{"formula": "Cu2In2S3Se", "sg": "C2", "case": "uniaxial [010] strain of -0.5%", "xc": "DFT-PBEsol", "a-axis length [Å]": 12.50, "cell parameter along the b axis [Å]": 5.524, "c [Å]": 5.558, "density [g/cm3]": 5.133, "mean nearest-neighbor separation [Å]": 2.344, "minimum first-shell coordination distance d_min of In [Å]": 2.492}
{"formula": "Sr2CuO2I2", "sg": "I4/mmm", "xc": "PBE+D3(BJ)", "a-axis length [Å]": 4.034, "c [Å]": 19.55, "density [g/cm3]": 5.474, "mean nearest-neighbor separation [Å]": 2.563, "minimum first-shell coordination distance d_min of I [Å]": 3.331, "largest I–ligand distance in the first coordination shell [Å]": 3.383, "measured": "a = 4.03 Å (K2NiF4 type)"}